Crystal  Space group  System  Method  Remark  Result
In at the Mo(110)/β-Si<sub>3</sub>N<sub>4</sub>(0001) coincidence interface  -  one solute atom per 1.05 nm², matched at 15:2 surface cells, rotated by 19.5°, Si3N4 strained by 3.6% and 1.5%  r2SCAN meta-GGA  not checked against measurements; an idealized interface, with no sites tried inside the Si3N4; the fracture surfaces are metastable  free-surface segregation energy from a substitutional site in bulk Mo (negative if bound) (solute on the Mo fracture surface) -2.24 eV
(2×1)-reconstructed Si(100) surface with each dimer atom capped by a single I  -  etch step (*Si)2(*SiI)SiI + H2O(g) → (*Si)2SiI(OH) + *SiHI (H2O breaking the Si-Si dimer bond), 1.18 nm² cell  r2SCAN+rVV10  this method missed its lab check on barriers; a higher saddle may lie on the way; a lower path may exist; includes the strain of a crowded layer  activation barrier (from the adsorbed state) 2.34 eV; transition-state energy (relative to the separated reactants) 2.15 eV; reverse barrier 1.48 eV
ZrN  Fm-3m  He trapped at a vacancy of N, He next to 3 Zr and 3 N  PBEsol on rescaled r2SCAN geometries  not checked against measurements  binding energy of interstitial He to the vacancy (positive if they attract, without zero-point energy) 0.91 eV; binding energy of interstitial He to the vacancy (positive if they attract, with zero-point energy from r2SCAN) 0.94 eV
a single Mn adatom on Al(100)  -  -  r2SCAN+rVV10  -  distance to the nearest Al atom (at its lowest site) 2.56 Å; height above the clean surface's outermost atom (at its lowest site) 1.38 Å; magnitude of its Hirshfeld spin moment (at its lowest site) 4.14 μB
polar orthorhombic HfO<sub>2</sub>  #29  Va<sub>O</sub>–Si<sub>Hf</sub> complex, charge -3, spin 1/2, on the O site with 3 Hf at a mean 2.10 Å, about C1 symmetry, nucleus: O with 3 Hf at 2.04 to 2.10 Å, 2.89 Å from the atom with the most spin  HSE06 hybrid DFT  the electron may be partly the host's own  principal ¹⁷O hyperfine value (smallest in size) -3.03 MHz; principal ¹⁷O hyperfine value (middle in size) -3.37 MHz; principal ¹⁷O hyperfine value (largest in size) -14.8 MHz; core-polarization part of the isotropic ¹⁷O hyperfine coupling 2.49 MHz
gaseous hydridodimethylaluminium (AlHMe2)  -  C atom (bonded to 3 H and Al; one of 2 alike), isolated molecule  all-electron r2SCAN ΔSCF on r2SCAN+rVV10 geometries  its lab check passed, but lacked some of these elements  core-level C 1s binding-energy shift (relative to C bonded to 4 H in gaseous CH4) -1.19 eV
SiO2 on Si0.75Ge0.25(110) strained to Si  -  Si dangling bond (backed by three Si, a centre of the Pb family) near the interface, 0.9 Å into the Si0.75Ge0.25 from interface 1, total charge 0, reaction: Si-H + HF → Si-F + H2  r2SCAN + transition-state theory with a kT/h prefactor  one path at one site in one model; not checked against measurements  log10 of the zero-point-corrected forward rate per second (at 125 °C) -6.0; log10 of the zero-point-corrected forward rate per second (at 400 °C) 2.0; log10 of the zero-point-corrected reverse rate per second (at 125 °C) -14.4; log10 of the zero-point-corrected reverse rate per second (at 400 °C) -3.0
amorphous In-Ga oxide (In:Ga = 1:2)  -  Ga atom (bonded to 6 O; 3.73 Å from the defect) at an O vacancy (charge 0; the missing O was bonded to 1 In and 2 Ga; nearest metals Ga at 1.6 Å, In at 1.7 Å, Ga at 1.9 Å, Ga at 3.0 Å and Ga at 3.4 Å)  HSE06 on r2SCAN geometries  such values missed their lab check; a learned potential made the glass  quadrupole coupling C_Q of ⁷¹Ga 7.0 MHz
aqueous cleavage of the Si-Sb bond of SiH2(OH)-SbH2 (a cluster model of antimony-doped silicon) by acid hydrolysis with H3O⁺  -  3 further explicit waters, etchant at 1 mol/L, associative path  r2SCAN-D4/SMD//B3LYP-D4  this method missed its lab check; probably too high, as the hydronium must stay beside the bond  Gibbs energy of the reactant complex relative to the separated reactants (25 °C) 28.9 kJ/mol; Gibbs energy of the first transition state relative to the separated reactants (2 H transfers, 25 °C) 100.1 kJ/mol; Gibbs energy of the first intermediate relative to the separated reactants (with the bond whole, 25 °C) 86.1 kJ/mol; Gibbs energy of the second intermediate relative to the separated reactants (adduct, 25 °C) 95.8 kJ/mol; Gibbs energy of the third transition state relative to the separated reactants (Si-Sb breaks and H transfer, 25 °C) 95.9 kJ/mol; Gibbs energy of the product complex relative to the separated reactants (25 °C) -33.2 kJ/mol
amorphous 4:1:1 indium-gallium-zinc oxide  -  O atom (bonded to 2 In, 1 Ga and 1 Zn; 2.55 Å from the defect) at an O vacancy (charge +2; the missing O was bonded to 4 In; nearest metals In at 2.0 Å, In at 2.6 Å, In at 2.6 Å, In at 2.7 Å and In at 3.6 Å)  HSE06 on r2SCAN geometries  such values missed their lab check; a learned potential made the glass; includes a lasting rearrangement of the glass  quadrupole coupling C_Q of ¹⁷O -1.82 MHz
hexagonal La<sub>2</sub>O<sub>3</sub>  #164  Va<sub>O</sub>–Ge<sub>La</sub> complex, charge +1, on the O site with 4 La at 2.37 to 2.45 Å, atom: Ge with 3 O at 1.90 to 1.92 Å, part of the defect  HSE06 ΔSCF on r2SCAN geometries  such values missed their lab check  core-level Ge 2p binding-energy shift (relative to Ge on La's site at charge +1) -1.08 eV
amorphous In-Ga-Zn oxide (In:Ga:Zn = 3:2:1)  -  O atom (bonded to 3 In; to 4 In without the defect; 3.19 Å from the defect) at interstitial H (charge -1; as H on metal; nearest metals In at 1.8 Å, In at 1.9 Å, Zn at 3.0 Å, In at 3.2 Å and Ga at 3.2 Å)  LAK on r2SCAN geometries  such values missed their lab check; a learned potential made the glass; usually not the lowest form at this charge; includes a lasting rearrangement of the glass  quadrupole coupling C_Q of ¹⁷O 3.82 MHz
reaction Cu(dmap)2* → Cu(dmap)* + dmap* on Al/Cu-terminated θ-CuAl2(101)  -  dmap: 1-dimethylamino-2-propoxide  rev-vdW-DF2  this method missed its lab check; it probably has a faster way to split  energy of the transition state relative to the gas-phase reactant -3.90 eV
wurtzite-type GaN with strontium substituted on 16.7% and tin on 16.7% of the cation sites  -  stress-free, one quasi-random Ga32Sr8Sn8N48 cell, single domain  r2SCAN+rVV10  not checked against measurements; the gap is narrow, which makes responses unsure; linear only in small strains  piezoelectric constant e31 -0.63 C/m²; piezoelectric constant e15 -0.34 C/m²; piezoelectric constant e31,f of a clamped film -0.75 C/m²
bixbyite In<sub>2</sub>O<sub>3</sub>  #206  point defect Tc<sub>In</sub>, on the In site with 6 O neighbours at a mean 2.18 Å, net spin 2 μB at charge +2 and 3 μB at charge +1, in a metastable form at charge +2  HISS  the host also self-traps holes; such barriers missed their lab check, and real ones can be far lower  Marcus capture barrier (hole capture at charge +1) 0.00 eV
bare Ni(111)  -  ordered monolayer of the thiol C11H25NS (R-SH → RS* + ½ H2, R = 11-aminoundecyl), 5.5 molecules per nm², 2 per cell  rev-vdW-DF2  this kind of calculation missed its lab check  monolayer thickness (from the uncoated surface's top atom to the molecules', not counting H) 16.0 Å
layered hexagonal AlN co-doped with 8.33 cat% Sr and 8.33 cat% Sn, held flat  -  stress-free, one quasi-random Al40Sr4Sn4N48 cell  HSE06 on r2SCAN+rVV10 geometries  not checked against measurements  highest filled level relative to the wurtzite phase's (aligned at the anions) 0.50 eV; lowest empty level relative to the wurtzite phase's (aligned at the anions) 0.32 eV
bare a-Al<sub>2</sub>O<sub>3</sub>  -  surface Al atom (bonded to 5 O; 2.4 Å below the adsorbate-free surface's top heavy atom) beside intact adsorbed AlCl3, coverage 0.90 per nm²  r2SCAN on r2SCAN+rVV10 geometries  one small patch, and a learned potential made the glass; partly dissociated, with a bond stretched by over 18%; a bond of the surface opens  Bader charge of Al (ground state) 2.50 e; Bader charge of Al (with the core hole, counting its charge) 2.94 e
rock-salt PbSe  Fm-3m  Si on Se's site  DD-RSH-CAM  this charge state isn't settled  distance from the Si atom to its nearest neighbour, Se (charge +4) 2.39 Å; displacement of the Si atom from the lattice site (charge +4) 2.55 Å; distance from the Si atom to its nearest neighbour, Pb (charge -2) 2.85 Å; displacement of the Si atom from the lattice site (charge -2) 0.01 Å
CHCHCH* dissociation into C<sub>2</sub>H<sub>2</sub>* and CH* on Pt(111)  -  -  r2SCAN+rVV10//rev-vdW-DF2  the same calculation in rev-vdW-DF2 missed its lab check  activation barrier from the adsorbed reactant 1.14 eV
Si2N2O  Cmc21  B on Si's site next to C on N's site, charge -1, spin 1/2, about C1 symmetry, nucleus: O with 1 B at 1.49 Å and 1 Si at 1.59 Å, 2.56 Å from the atom with the most spin  r2SCAN on HSE06 geometries  in a test radical the isotropic part was over 25% off the all-electron value  isotropic ¹⁷O hyperfine coupling a -15.1 MHz; axial ¹⁷O hyperfine coupling b (A∥ = a + 2b) -5.09 MHz
perovskite BaZrO<sub>3</sub> with 1 Sc_Zr and 1 Ta_Zr substitutions in 8 formula units  -  lowest arrangement found, stress-free, space group P4/mmm, pseudocubic axes a ≤ b ≤ c, single domain at 0 K and fixed strain  r2SCAN+rVV10 with PBEsol's Born charges and ε∞  this method missed its lab check; its symmetry isn't settled  mean static permittivity 51.6; static permittivity along a 54.0; static permittivity along b 54.0; static permittivity along c 46.7
rhodium thermal ALD on Rh(100), metal precursor dicarbonyl(cyclopentadienyl)rhodium(I), co-reactant O<sub>3</sub>  -  doses: 10 Pa for 2 s then 100 Pa for 10 s, with 5 s purges  a mean-field microkinetic model on RPBE//rev-vdW-DF2 (worse than guessing on published processes)  this model missed its lab check; the precursor already loosens a ligand as it lands; the model has no sink for the precursor's carbon, so any that stays limits growth; saturation is unsure, as dense layers rebuild the surface; no growth of Rh, with solid RhO2 favoured; that may be false, as this functional puts deposition too far uphill  net Rh growth per cycle (100 °C) 0.00 atoms/nm²
one Y atom on free-standing monolayer 1H-MoTe2 with one Mo vacancy  -  at the transition state for passing through  r2SCAN+rVV10  -  distance from the sheet's mid-plane 2.38 Å; Bader charge of Y 1.71 e; Hirshfeld moment of Y 0.00 μB; net spin moment 1 μB; shortest Y-Te distance 2.76 Å; deformation energy of the sheet 1.86 eV